Crystal & Space group & Case & Theory & Remark & Result \\
\hline
amorphous In-Zn mixed oxide with a molar In-to-Zn ratio of 2:1 & - & Zn atom (bonded to 4 O at 1.94 to 1.98 Å), pristine structure from quench run 3 & DFT (r2SCAN) & such values missed their lab check; a learned potential made the glass & QCC C_Q for Zn-67 18.2 MHz; EFG asymmetry parameter η 0.78 \\
gallium mononitride & - & Mn-for-Ga substitution next to a Si-for-Ga substitution, charge +1, spin 2, about Cs symmetry, nucleus: Ga with 4 N at 1.94 to 1.98 Å, 3.19 Å from the atom with the most spin & r²SCAN on HSE06 geometries & the isotropic part lacks core polarization; in a test radical the isotropic part was over 25% off the all-electron value & A$_{iso}$(⁶⁹Ga) 15.5 MHz; Ga-69 dipolar hyperfine constant A$_{dip}$ (A∥ = A$_{iso}$ + 2A_dip) 0.68 MHz \\
Ti2AlC & P63/mmc & Be migration by the vacancy mechanism, on Al's site, paired with a vacancy of Al & DFT (r2SCAN) & - & transition-state beryllium magnetic moment 0 μB; saddle-point relaxation volume -1.3 Å3; nearest beryllium-titanium distance at the transition state 2.78 Å; nearest beryllium-aluminum distance at the transition state 2.82 Å \\
α-cristobalite SiO$_{2}$(101) surface with 4.9 single silanol groups per nm² & - & band of the bend of OH bonded to Hf and Si (one mode per cell) at the reacting site after the step O-Hf(NEtMe)(OH)2* + H2O → O-Hf(OH)3* + HNEtMe (earlier: Hf(NEtMe)4 binds at O-H and loses NEtMe as HNEtMe, then H2O replaces the grafted group's NEtMe with OH, releasing HNEtMe (twice)), cell area 1.6 nm² & r²SCAN+rVV10 & not checked against measurements; the product may have lower forms & IR intensity per cell from the dynamic dipole normal to the surface 5.3 km/mol \\
hexagonal AlN (layered, basal planes fixed flat) with 18.8% Be cation-site occupancy and a compensating N-site vacancy fraction of 6.25% & - & 0 GPa, Al$_{39}$Be$_{9}$N$_{45}$ quasirandom supercell, single configuration & r²SCAN+rVV10 & not checked against measurements & energy relative to the wurtzite phase 174.3 meV per formula unit \\
selenium-doped SnO$_{2}$ (space group P42/mnm) with 3.12% of the oxygen substituted (1.7×10²¹ dopant atoms/cm³) & - & periodic neutral doping, host r2SCAN lattice, single mirror plane at the site, without spin-orbit coupling & LAK on r²SCAN geometries & not checked against measurements; another form is close in energy, and other methods may prefer it & calculated mean energy of the lowest impurity band in the gap above the valence band edge 0.32 eV; calculated lower edge of the lowest in-gap impurity band relative to the VBM 0.21 eV; calculated lowest in-gap IB top above the VBM 0.44 eV; filling fraction of the lowest-lying in-gap impurity band 100 %; selenium share of the lowest impurity-derived band in the band gap 24 %; share on Se's neighbours of the lowest impurity band in the gap 10 % \\
isolated slab with 6 metal-atom layers built from bulk P21/c HfO$_{2}$ in the (001) orientation & - & 2×1 cell, bare, doped with 1 N for O and 1 F for O per 53 Å² cell, dopants in the second cation layer & r²SCAN+rVV10 & not checked against measurements & ΔE$_{sol}$ for host + HF + NH$_{3}$ → N-doped host + H$_{2}$O 1.951 eV per N; change in E$_{vac}$(dopant side) − E$_{vac}$(far side) due to doping -0.43 eV \\
molybdenum hemicarbide & Pbcn & Bi-for-Mo substitution & DFT (r2SCAN) & - & net Bader charge of bismuth 0.47 e; Bi site moment, m(Bi) 0 μB; relaxation volume 9.6 Å3; nearest Bi–C separation 2.35 Å; nearest Bi–Mo separation 2.84 Å \\
amorphous Ga-Zn mixed oxide with a molar Ga-to-Zn ratio of 1:5 & - & O atom (neighbours Ga at 1.83 Å (which has 4 O), Zn at 1.90 Å (4 O), Zn at 2.09 Å (3 O); 2.58 Å from the defect) at an O vacancy with one H 2.1 Å away (charge -1; as H on metal; the missing O was bonded to 1 Ga and 2 Zn; the metals nearest to the vacant site are Ga at 1.4 Å, Zn at 1.7 Å, Zn at 1.7 Å, Zn at 2.9 Å and Ga at 3.2 Å) & DFT (r2SCAN) & such values missed their lab check; a learned potential made the glass; metals trap two of the electrons, and in HSE06 such forms are almost never as stable as charge +1 & NQCC C_Q for ¹⁷O 4.38 MHz; EFG asymmetry parameter η 0.73 \\
BeO & P63mc & wurtzite structure, in shear on (0001) along [2-1-10], other stresses relaxed & DFT (r2SCAN) & - & stored elastic energy under 1.4% shear deformation 0.6 meV/atom; stored elastic energy under 3.5% shear deformation 3.8 meV/atom; stored elastic energy under 7% shear deformation 15.2 meV/atom; stored elastic energy under 10.5% shear deformation 33.7 meV/atom; stored elastic energy under 14% shear deformation 58.8 meV/atom; stored elastic energy under 17.5% shear deformation 89.4 meV/atom \\
bare Ir(111) & - & band of the antisymmetric C-H stretch of CH3 bonded to Ir (2 modes per cell) at the reacting site after the step GaMe3 → GaMe2* + Me*, 1.0 nm² cell & DFT (PBEsol) & such values missed their lab check in r2SCAN+rVV10; the product may have lower forms & harmonic freq. (intensity-weighted avg.) 3022 cm⁻¹ \\
a-InGaZnO (In:Ga:Zn = 2:3:1) & - & O atom (bonded to 1 In and 3 Ga; 3.67 Å from the defect) at an O vacancy with one H 3.0 Å away (charge -1; as H on metal; the missing O was bonded to 2 Ga and 1 Zn; the metals nearest to the vacant site are Zn at 1.8 Å, In at 2.0 Å, In at 2.5 Å, Ga at 3.3 Å and Ga at 3.5 Å) & LAK on r²SCAN geometries & such values missed their lab check; a learned potential made the glass; metals trap two of the electrons, and in HSE06 such forms are almost never as stable as charge +1; includes a lasting rearrangement of the glass & NQCC C_Q for ¹⁷O 3.60 MHz \\